DFT results

compound & system & method & density of states within about 0.4 eV of the Fermi level [states/eV per atom] \\
\hline
G-phase Al$_{16}$Co$_7$Ti$_6$ & point defect Ir$_{\mathrm{Co}}$ (site 1 of 2), 1 in 7 & WC & 0.732 \\